The reaction O-H* + HfCp(NMe2)3 → O-Hf(C5H5)(NMe2)2* + HNMe2 (HfCp(NMe2)3 = (cyclopentadienyl)tris(dimethylamido)hafnium) at a full inhibitor layer of 1-octanethiol (bound by OctSH + OH* → C8H17S* + H2O; 4.2 per nm²), less one molecule per cell, on amorphous HfO2 with 6.7 OH/nm² (in-plane cell area 1.19 nm², pressure of the gas 10 Pa) was studied in transition-state theory on r2SCAN+rVV10 (remark: not checked against measurements; a spectator ligand has slipped on or left its metal; a surface atom is drawn up, over an unknown barrier; from a constrained structure, not a true saddle; one patch of a glass that a learned potential made; the separated products may be too high; the top may be a constrained point on the way into the layer; with estimated vibrations), where its log10 of the net rate per site in s⁻¹, ignoring competing reactions (150 °C) equals -24.0, its log10 of the net rate per site in s⁻¹, ignoring competing reactions (250 °C) equals -20.8 and its log10 of the net rate per site in s⁻¹, ignoring competing reactions (350 °C) equals -18.6. The reaction LaCp3 → La(C5H5)2* + C5H5* (LaCp3 = tris(cyclopentadienyl)lanthanum) at a full inhibitor layer of butanethiol (bound by BuSH → C4H9S* + ½ H2; 5.6 per nm²) on clean TiN(100) (in-plane cell area 1.78 nm², pressure of the gas 10 Pa) was studied in transition-state theory on r2SCAN+rVV10 (remark: not checked against measurements; a surface atom is drawn up, over an unknown barrier; from a constrained structure, not a true saddle; its electronic state is in doubt; the final products' energy is unknown; the inhibitors move aside, over an unknown barrier; the reference layer relaxed to a lower form; the top may be a constrained point on the way into the layer; with estimated vibrations), where its log10 of the net rate per site in s⁻¹, ignoring competing reactions (150 °C) equals -97.0, its log10 of the net rate per site in s⁻¹, ignoring competing reactions (250 °C) equals -78.7 and its log10 of the net rate per site in s⁻¹, ignoring competing reactions (350 °C) equals -66.2. Within transition-state theory on ωB97M-V//r2SCAN+rVV10, Si(NCO)4 adsorbed on a full inhibitor layer of (dimethylamino)trimethylsilane (bound by SiMe3(NMe2) + H* → SiC3H9* + C2H7N; 2.8 per nm²), less one molecule per cell, on amorphous SiO2 with 4.1 OH/nm² (supercell area of 1.45 nm²) (remark: not checked against measurements; one patch of a glass that a learned potential made; the slab has a lower form; with estimated vibrations) is found to have a Arrhenius activation energy of molecular desorption (250 °C) of 0.86 eV, a log10 of the rate constant of molecular desorption in s⁻¹ (150 °C) of 7.5, a log10 of the rate constant of molecular desorption in s⁻¹ (250 °C) of 9.5 and a log10 of the rate constant of molecular desorption in s⁻¹ (350 °C) of 10.8. The reaction Ru(tmm)(CO)3 → Ru(tmm)(CO)2* + CO* (Ru(tmm)(CO)3 = tricarbonyl(trimethylenemethane)ruthenium) at a full inhibitor layer of 1,3-diisopropylimidazol-2-ylidene (bound by IiPr → C9H15N2* + ½ H2; 1.9 per nm²) on bare Ru(0001) (1.57 nm² cell) was studied in rev-vdW-DF2//r2SCAN+rVV10 (remark: not checked against measurements; a spectator ligand has slipped on or left its metal; the inhibitors move aside, over an unknown barrier), where its reaction energy (from the separated reactants to the adsorbed products) equals 0.26 eV. Within transition-state theory on r2SCAN+rVV10, (tert-butyl)(dimethylamino)dimethylsilane adsorbed on W(110) (clean surface) (in-plane cell area 1.13 nm², pressure of the gas 10 Pa) is found to have a log10 of the equilibrium fractional coverage by the intact molecule, ignoring reactions (250 °C) of -4.1. The reaction Ru(EtCp)(dmpd) → C14H19Ru* + H* (by C-H scission; Ru(EtCp)(dmpd) = (2,4-dimethylpentadienyl)(ethylcyclopentadienyl)ruthenium) at a full inhibitor layer of butanethiol (bound by BuSH → C4H9S* + ½ H2; 6.1 per nm²) on Cu(111) (clean surface) (in-plane cell area 1.48 nm², pressure of the gas 10 Pa) was studied in transition-state theory on r2SCAN+rVV10 (remark: not checked against measurements; a surface atom is drawn up, over an unknown barrier; from a constrained structure, not a true saddle; includes a rearrangement of the surface; the final products' energy is unknown; the inhibitors move aside, over an unknown barrier; with estimated vibrations), where its log10 of the net rate per site in s⁻¹, ignoring competing reactions (150 °C) equals -48.6, its log10 of the net rate per site in s⁻¹, ignoring competing reactions (250 °C) equals -39.5 and its log10 of the net rate per site in s⁻¹, ignoring competing reactions (350 °C) equals -33.3.